H_i–B_C in 4H-SiC (4H polytype, charge -1, spin 1/2, on the quasi-cubic site of C, about Cs symmetry, nucleus: Si with 1 H at 1.68 Å, 3 C at 1.87 to 1.90 Å and 1 B at 1.98 Å, 1.68 Å from the atom with the most spin) was studied in PBEsol on HSE06 geometries (remark: this charge is never the stable one), where its spin density integrated over the atom's Voronoi cell equals 0.037 electrons.
Within LAK on r2SCAN geometries, an O atom (bonded to 2 In and 1 Ga; 3.55 Å from the defect) at interstitial H (charge -1; as a hydroxyl; nearest metals Ga at 2.3 Å, Zn at 2.5 Å, Ga at 2.7 Å, Ga at 2.8 Å and Zn at 3.0 Å) in amorphous InGaZnO4 with a low mass density of 4.75 g cm⁻³ (remark: such values missed their lab check; a learned potential made the glass; it may ionize in a larger cell; metals trap two of the electrons, and in HSE06 such forms are almost never as stable as charge +1; includes a lasting rearrangement of the glass) is found to have a ¹⁷O quadrupole coupling constant (C_Q) of 4.79 MHz.
Within r2SCAN ΔSCF on r2SCAN+rVV10 geometries, a C atom (in C4H9O; bonded to 3 H and C) of reacted butanal (turned into C4H9O (with H from the slab, on Ru)) on 1 ML H(fcc)/Ru(0001) (areal coverage of 0.99 per square nanometer) (remark: its lab check passed, but had no case like this; other products may be lower; the hole is probably overscreened in this small cell) is found to have a binding energy of the C 1s photoemission line (zero at the Fermi level, calibrated using one measured line) of 284.71 eV.
Yb(C5H5)3 in the solid state (crystalline molecular solid of P212121 symmetry, 4 formula units per primitive unit cell) was studied in r2SCAN+rVV10//rev-vdW-DF2 (remark: the same calculation in rev-vdW-DF2 missed its lab check on differences between like compounds; melting and decomposition are ignored), where its decadic logarithm of the saturation pressure p_sat in Pa at 25 °C equals -5.7, its decadic logarithm of the saturation pressure p_sat in Pa at 125 °C equals -0.3, its decadic logarithm of the saturation pressure p_sat in Pa at 175 °C equals 1.4, its decadic logarithm of the saturation pressure p_sat in Pa at 225 °C equals 2.8 and its T_subl at p_sat = 1 Torr equals 473 K.
*CH3Cl → *CH3 + *Cl over Ir(111) was studied in harmonic transition-state theory on r2SCAN+rVV10//rev-vdW-DF2 (remark: the same calculation in rev-vdW-DF2 missed its lab check on barriers; a stray imaginary mode, so a lower structure may lie near; the program warned about an electronic state), where its log10(kf/s⁻¹) at 200 °C equals 2.7, its log10(kf/s⁻¹) at 300 °C equals 4.5, its log10(kf/s⁻¹) at 400 °C equals 5.9, its log10 of the reverse rate constant in s⁻¹ at 300 °C, per site at unit coverages equals -5.7 and its log10 of the reaction probability per incident gas molecule at 300 °C equals -4.6.
GaN(0001), with OH on three in four of the top Ga atoms and H2O on the rest, after replacing 2.9 OH per nm² by Br (1.05 nm² cell) was studied in r2SCAN+rVV10 (remark: a rebuilt layer, which a real surface needn't reach; from a provisional projection; the polar slab has an unscreened field; the starting surface has a lower form), where its baseline mean ICOHP per surviving Ga–N back bond, prior to modification, surface Ga that goes on to bond 1 added Br equals -5.64 eV and its ⟨ICOHP⟩ of intact Ga–N backbonds, after modification, surface Ga with 1 added Br equals -5.66 eV.
the Σ11 (113)[1-10] symmetric tilt grain boundary in fcc Cu (0 K tensile test along the boundary normal without Poisson contraction, 22-site bicrystal, smallest width 2.5 Å, boundary separation 12 Å, cutoff energy 450 eV, strain referenced to the pristine bicrystal length, tensile positive) was studied in RPBE, where its σnn(ε = 0%) equals -0.5 GPa, its σnn(ε = 3%) equals 4.1 GPa, its σnn(ε = 6%) equals 7.8 GPa, its σnn(ε = 9%) equals 11.0 GPa, its σnn(ε = 12%) equals 13.4 GPa and its σnn(ε = 15%) equals 15.1 GPa.
Within HSE06 on r2SCAN geometries, an In atom (bonded to 6 O; 2.58 Å from the defect) at an O vacancy (charge 0; the missing O was bonded to 4 In; nearest metals In at 1.7 Å, In at 1.9 Å, In at 2.1 Å, In at 2.6 Å and Zn at 3.2 Å) in amorphous oxide with a metal composition of In:Ga:Zn = 5:1:3 (remark: such values missed their lab check, which had only other elements; a learned potential made the glass; it may ionize in a larger cell) is found to have an indium-115 quadrupolar coupling C_Q of 168 MHz.
Within LAK ΔSCF on r2SCAN geometries, a Zn atom (neighbours O at 1.89, 1.90 and 1.90 Å; nearest metal Zn at 3.01 Å; 2.31 Å from the defect) at an O vacancy (charge +2; the missing O was bonded to 1 In and 3 Zn; nearest metals Zn at 2.0 Å, Zn at 2.3 Å, In at 2.4 Å, Zn at 2.6 Å and Zn at 3.3 Å) in amorphous oxide with a metal composition of In:Ga:Zn = 1:1:4 (remark: not checked against measurements; a learned potential made the glass; without the cell's charged background, about 0.2 eV higher per unit of positive charge) is found to have a Zn 2p core-level binding energy shift relative to the Zn average in the defect-free film of 0.88 eV.
Mg_Hf–F_O in monoclinic HfO2 in P21/c (lowest-energy structure taken separately for each charge) was studied in HSE06 hybrid DFT (remark: not checked against measurements), where its minimum principal component of the elastic dipole tensor, charge state -1, Fermi level at the valence band maximum (positive for expansion) equals -3.6 eV, its intermediate principal value of the elastic dipole tensor (positive = expansive) for charge state -1, Fermi level at the VBM equals -0.6 eV and its elastic dipole tensor, max. principal value (q = -1, EF at VBM, > 0 for expansion) equals 3.5 eV.
Within rev-vdW-DF2//r2SCAN+rVV10, HCl adsorbed on fluorinated hexagonal La2O3(0001), with 15.0 F per nm² (coverage 0.83 per nm², reacted: split into Cl (on La) and H (on F), 1 Cl-H bond opened) (remark: not checked against measurements; one of several forms of this termination; the surface is metastable, as it has a lower form; other products may be lower) is found to have a ΔE_ads, reactive, from the gas phase (exothermic < 0) of -0.39 eV.
Within r2SCAN meta-GGA, HfO2 in the polar orthorhombic Pca2_1 structure with Al replacing 12.5% and Ce replacing 6.25% of the cations, charge-balanced by vacancies on 3.12% of the O sites (no applied stress, Hf26Al4Ce2O62 quasirandom supercell (one configuration), homogeneous reversal via polar-spacer layer interchange) (remark: not checked against measurements) is found to have a barrier height for polarization switching of 21.3 meV per formula unit, an E_reversed − E_initial (dopants fixed in place) of 10.2 meV per formula unit and a Psp (half the switching charge along c) of 35.1 μC/cm2.
The V_Rh defect in Rh1 Si1 in P213 was studied in LAK + defect scattering theory (remark: not checked against measurements; only the initial slope, as a whole at.% may add far less), where its dilute-limit defect resistivity per at.% equals 106 μΩ cm per at.%.
Within r2SCAN on r2SCAN+rVV10 geometries, a Si atom (bonded to 2 O and 2 C) of gaseous dimethoxydimethylsilane (SiMe2(OMe)2) (gas phase, single molecule) is found to have a ground-state q_Bader(Si) of 3.00 e and a Bader charge of Si with the core hole (hole charge included) of 2.62 e.
The La_Al defect in Al1 N1 (each chemical potential set to the energy per atom of the pure element) was studied in r2SCAN with HSE06 band edges (remark: not converged with the cell's size; not checked against measurements), where its energy of defect formation with the Fermi level at the gap centre equals 3.33 eV and its most stable charge state with the Fermi level at midgap equals 0.00 e.
Within r2SCAN meta-GGA, an H atom (of a hydroxyl; nearest O at 0.977 and 1.77 Å; its O has Zn at 1.99 Å (which has 4 O), Ga at 2.05 Å (5 O), In at 2.24 Å (4 O)) at interstitial H (charge -1; as a hydroxyl; nearest metals Ga at 2.3 Å, In at 2.4 Å, In at 2.4 Å, Zn at 2.5 Å and Ga at 2.5 Å) in amorphous In-Ga-Zn oxide (In:Ga:Zn = 2:2:1) (remark: such values missed their lab check, which had only other elements; a learned potential made the glass; it may ionize in a larger cell; metals trap two of the electrons, and in HSE06 such forms are almost never as stable as charge +1) is found to have a NQCC C_Q for ²H of 0.238 MHz and a quadrupole asymmetry parameter η of 0.05.
Within ωB97M-V//r2SCAN+rVV10 with a CCSD(T) cluster correction, the etch step (*Si)GeF3 + HF(g) → *SiH + GeF4(g) (HF breaking the last Ge-Si back bond; once the site has reacted with 2 HF) on Si0.5Ge0.5(100)-(2×1), with one H on each dimer atom (at a site where one Ge atom starts bonded to F at 1.72, F at 1.74, F at 1.74, Si at 2.39 Å, 1.22 nm² cell) (remark: not checked against measurements; one random arrangement of the alloy) is found to have an adsorption energy E_ads prior to reaction, with negative values for exothermic adsorption of -0.35 eV, a reaction energy from the separated reactants to the separated products of 0.19 eV, an energy of reaction from the isolated reactants to the adsorbed products, without desorption of -0.14 eV and a desorption energy of the volatile product of 0.33 eV.
Within PBEsol ΔSCF on r2SCAN+rVV10 geometries, an O atom (in a molecule with no bond to the surface; bonded to C and Hf; accepting an H bond from O) of intact adsorbed Hf(MeCp)2Me(OMe) on non-crystalline SiO2 carrying 4.1 OH per nm² of surface (areal coverage of 0.69 per square nanometer) (remark: its lab check passed, but had no case like this; one small patch, and a learned potential made the glass; the surface is metastable, as it has a lower form) is found to have an O 1s binding energy (referenced to the vacuum level of the adsorbate-free surface, calibrated to one measured line) of 537.24 eV and an O 1s chemical shift referenced to the substrate's own O 1s line of -0.93 eV.
Al(CH2CHCH2)I2(a) → Al(CH2CHCH2)I(a) + I(a) on RhAl(110)-Al/Rh was studied in rev-vdW-DF2 (remark: this method puts whole depositions too far uphill), where its reaction energy at infinite separation of the adsorbed species equals -0.12 eV.
Within transition-state theory with Eckart tunneling on ωB97M-V//ωB97X-D3(BJ), the gas-phase reaction MoCl5 + Si(OCH3)(OSiH3)3 → Mo(CH3O)Cl4 + SiCl(OSiH3)3 (second reactant: a molecular model of a methoxy group; surface modeled: silica) (remark: not checked against measurements) is found to have a base-10 logarithm of the high-pressure-limit probability of reaction per collision at 100 °C of -13.0, a base-10 logarithm of the high-pressure-limit probability of reaction per collision at 200 °C of -12.0, a base-10 logarithm of the high-pressure-limit probability of reaction per collision at 300 °C of -11.3 and a base-10 logarithm of the high-pressure-limit probability of reaction per collision at 400 °C of -10.8.
Mo1 Si2 in I4/mmm (C11b phase, under uniaxial compressive stress along [110]) was studied in r2SCAN meta-GGA, where its lateral strain ε_lat parallel to [001] at 12% axial shortening equals 3.6 % and its lateral strain ε_lat parallel to [001] at 14% axial shortening equals 4.8 %.
the gas-phase dissociative electron attachment e⁻ + EtC≡CEt → CH3CH2CC + C2H5⁻ (parent molecule: 3-hexyne) was studied in ωB97M-V//ωB97X-D3(BJ) (remark: not checked against measurements), where its thermodynamic threshold energy at 0 K equals 5.66 eV.
Within HSE06 ΔSCF on r2SCAN+rVV10 geometries, a C atom (bonded to 2 H and C, and to Si of the surface; one of 2 alike) of intact adsorbed C2H4 on bare Si(100), with buckled dimers (p(2×2)) (coverage 0.85 per nm²) is found to have a C 1s binding energy (referenced to the vacuum level of the adsorbate-free surface, calibrated to one measured line) of 288.87 eV.
The reaction HfI* + 3 F* → Hf vacancy + HfF3I(g) at a top Hf atom (originally bonded to 6 F) on HfF4(100) surface (1.52 nm² supercell) was studied in HSE06-D3(BJ)//r2SCAN+rVV10 (remark: not checked against measurements), where its E_des(etch product) equals 3.23 eV.
the gas-phase dissociation ZnH(SMe)⁻ → ZnH + SMe⁻ was studied in ωB97M-V//ωB97X-D3(BJ) (remark: not checked against measurements), where its dissociation energy at 0 K equals 1.66 eV.
Within r2SCAN meta-GGA, an O atom (bonded to 1 In, 1 Ga and 1 Zn; to 2 Ga and 1 Zn without the defect; 2.63 Å from the defect) at interstitial H (charge -1; as H on metal; nearest metals Zn at 1.7 Å, Ga at 1.9 Å, Zn at 2.6 Å, Ga at 2.9 Å and In at 3.0 Å) in amorphous oxide with a metal composition of In:Ga:Zn = 1:2:1 (remark: such values missed their lab check; a learned potential made the glass; usually not the lowest form at this charge; includes a lasting rearrangement of the glass) is found to have a ¹⁷O quadrupole coupling constant (C_Q) of -3.99 MHz and a quadrupole asymmetry parameter η of 0.86.
A Ga atom (neighbours O at 1.82, 1.88, 1.90, 1.91 and 2.34 Å; nearest metal Ga at 2.77 Å; 4.6 Å from the defect) at an O vacancy (charge +1; the missing O was bonded to 3 Ga; nearest metals Ga at 1.8 Å, Ga at 1.8 Å, Ga at 2.1 Å, Ga at 3.6 Å and Ga at 3.7 Å) in amorphous In-Ga oxide (In:Ga = 1:5) was studied in r2SCAN meta-GGA (remark: a learned potential made the glass; this form is never the stable one in HSE06), where its Ns↑ − Ns↓ in the atom's PAW sphere equals 0.006 electrons, its spin-up minus spin-down p occupancy of the atom's PAW sphere equals 0.003 electrons and its d-orbital spin population in the atom's PAW sphere equals 0.001 electrons.
Within B2GP-PLYP-D3(BJ)//ωB97X-D3(BJ), SiF⁻ formation through loss of neutral CF3 in DEA to gaseous Si(CF3)F (remark: not checked against measurements) is found to have a thermodynamic threshold energy at 0 K of 2.15 eV.
the gas-phase reaction ZnMe(SiH3) → Zn(SiH3) + Me was studied in ωB97M-V//PBE0-D3(BJ) (remark: this method missed its lab check), where its enthalpy of bond dissociation at 298 K equals 299.0 kJ/mol, its Gibbs free energy of reaction at 298 K and 1 bar equals 256 kJ/mol, its Gibbs free energy of reaction at 500 K and 1 bar equals 225 kJ/mol and its Gibbs free energy of reaction at 700 K and 1 bar equals 194 kJ/mol.
the reaction ScCpCl* → Sc(Cp)* + Cl* on Al/Sc-terminated Al3Sc(111) was studied in rev-vdW-DF2 (remark: this method puts whole depositions too far uphill), where its reaction energy at infinite separation of the adsorbed species equals 0.72 eV.
Within B2GP-PLYP-D3(BJ)//ωB97X-D3(BJ), gaseous RhCl4⁻ (triplet, anion of: rhodium tetrachloride) is found to have an Eel(S = 0) − Eel(S = 1) of 0.15 eV.
Within CCSD(T)//ωB97X-D3(BJ), the gas-phase dissociative electron attachment e⁻ + AsH2(OSiMe3) → AsH2⁻ + OSiMe3 (remark: not checked against measurements) is found to have a thermodynamic threshold energy at 0 K of 2.28 eV.